First-principles data

AgCaSb₂ (P4/nmm, no. 129) / r2SCAN+rVV10 / interband ε2 (3 eV): 7.4 / interband ε2 (5 eV): 6.7
Ga₂Os (Fddd, no. 70) / r2SCAN meta-GGA / r2SCAN gap without the coupling: 0.91 eV
O₉P₂V₂ (Pnma, no. 62) / r2SCAN+U / electron mass (along b): 30 m_e / electron mass (along a): 35 m_e
Li5I4Br (P3m1) / r2SCAN+rVV10 / nearest neighbours (Li–Br): 2.49 Å / nearest neighbours (Li–I): 2.73 Å
SmPtAl (Pnma) / r2SCAN meta-GGA / states at the Fermi level per eV per atom of its element (Sm 5d): 0.75 / states at the Fermi level per eV per atom of its element (Pt 5d): 0.17 / states at the Fermi level per eV per atom of its element (Al 3p): 0.49
IrSc₂Sn (P4/mmm, no. 123) / r2SCAN meta-GGA / electrons per atom (filled shells, Sn 5p): 3.0 / band centre from the Fermi level (filled shells, Sn 5p): -3.16 eV
Y6Ag3Al (P21/m) / r2SCAN meta-GGA / nearest neighbours (Y–Ag): 2.81 Å / nearest neighbours (Y–Al): 3.03 Å
Rb4CaMn3F12 (Im-3m) / r2SCAN+U / energy of formation: -3.21 eV per atom
NPd₂Ta₄ (Fd3̄m, no. 227) / r2SCAN meta-GGA / states at the Fermi level: 0.53 per eV per atom
I₆InNa₂Pu (R3, no. 146) / r2SCAN+U / net moment: 0.50 μB per atom
Rb6SrCl8 (Fm-3m) / HSE06 hybrid DFT / calculated band gap: 6.45 eV
Au₄BaGe₃ (P4/mmm, no. 123) / r2SCAN meta-GGA / electrons per atom (filled shells, Ge 4p): 3.1 / band centre from the Fermi level (filled shells, Ge 4p): -3.41 eV
O₂₄VZr₁₁ (Pmm2, no. 25) / r2SCAN+U / elastic constant (C44): 23.2 GPa / elastic constant (C55): 14.9 GPa / elastic constant (C66): 151 GPa
Ca₂NpO₆Y (R3, no. 146) / HSE06 hybrid DFT / calculated least direct gap: 3.17 eV
In₃Ni₁₂W (P4/mmm, no. 123) / r2SCAN meta-GGA / net spin moment (with spin-orbit coupling): 1.08 μB per formula unit
AlAuTa₂ (Pmmm, no. 47) / r2SCAN meta-GGA / resistivity times mean free path along worst axis: 27.1 ×10⁻¹⁶ Ω m²